Calculated properties

[r2SCAN meta-GGA] amorphous W–Zr–Al–Cu (53 at.% W, 28 at.% Zr, 14 at.% Al and 5 at.% Cu) (remark: a learned potential made the glass; not converged): absolute thermoelectric power at room temperature = 1.8 uV/K
[r²SCAN+rVV10] amorphous Si–Se (17 at.% Si and 83 at.% Se) (remark: a learned potential made the glass; this method failed its lab check; its conductivities tend to be low): thermal conductivity at 600 K from Allen-Feldman theory = 0.128 W/m·K